Computed values

Calculations on BiP in R3m, no. 160 with r²SCAN+rVV10 yield a formation energy of 0.06 eV per atom. With r2SCAN, we obtain for GdAlWO6 in Pna21 a formation energy of -3.08 eV per atom. Calculations on AgMg2AlTe4 in I-42m, no. 121 with HSE06 yield a formation energy of -0.77 eV per atom. Calculations on wurtzite AlN with r²SCAN+rVV10 yield a formation energy of -1.68 eV per atom. As measured, it has a formation enthalpy of -318 kJ/mol (298.15 K). Calculations on Sn2SbAs3 in I4/mmm, no. 139 with r²SCAN+rVV10 yield a formation energy of -0.03 eV per atom. Calculations on Tl2AgAl3Si3O12 in Cc, no. 9 with r2SCAN yield a formation energy of -2.62 eV per atom. Calculations on Ge3Si in R-3, no. 148 with r²SCANh yield a formation energy of 0.20 eV per atom. With r2SCAN, we obtain for Gd2Te2O7 in Fd-3m, no. 227 a formation energy of -2.15 eV per atom. Calculations on RbHf2Zr4As3Te6 in C2/m, no. 12 with r2SCAN yield a formation energy of -1.21 eV per atom. With PBEsol, we obtain for Sc4Os3Pb in Im-3m, no. 229 a formation energy of -0.27 eV per atom. With r2SCAN, we obtain for LiCa4GaAs4 in P21 a formation energy of -1.21 eV per atom. With r2SCAN, we obtain for NaLuF4 in C2/m, no. 12 a formation energy of -3.92 eV per atom. Calculations on Sn2GeOsS4 in P1, no. 1 with r2SCAN yield a formation energy of -0.36 eV per atom. With r²SCAN+rVV10, we obtain for NaBaCu2Sb2 in P-3m1, no. 164 a formation energy of -0.51 eV per atom. With r²SCAN+U, we obtain for KFePtO4 in Pmmn, no. 59 a formation energy of -1.39 eV per atom. With r²SCAN+U, we obtain for Mg2FeF6 in P42/mnm, no. 136 a formation energy of -3.41 eV per atom. Calculations on GdFeNi in Imma, no. 74 with r2SCAN yield a formation energy of -0.14 eV per atom. Calculations on AgHg3 in P-6m2, no. 187 with LDA yield a formation energy of 0.02 eV per atom. Calculations on CsDySiS4 in P212121 with r²SCAN+rVV10 yield a formation energy of -1.69 eV per atom. With r²SCAN+U, we obtain for NpWO6 in P4, no. 75 a formation energy of -2.60 eV per atom. With r²SCAN+rVV10, we obtain for Ag3AlTe3 in C2221, no. 20 a formation energy of -0.20 eV per atom. Calculations on rock-salt MnN in Fm-3m, no. 225 with r2SCAN yield a formation energy of -0.59 eV per atom. Calculations on Cd2AsI in I-42d, no. 122 with PBEsol yield a formation energy of -0.23 eV per atom. Calculations on ceria (CeO2) in Fm-3m with r2SCAN yield a formation energy of -3.72 eV per atom. When CeO2 (Fm-3m) is measured, the formation enthalpy is -260.2 kcal/mol (fluorite, 298 K).